First-principles data

diffusion of Sn along the Σ11 (113)[1-10] symmetric tilt GB in fcc Ir by RPBE (remark: the same calculation in r2SCAN missed its lab check) -> diffusion barrier of the Sn_IrV_Ir pair along [1-10] 1.91 eV, diffusion barrier of the Sn_IrV_Ir pair along [33-2] 2.81 eV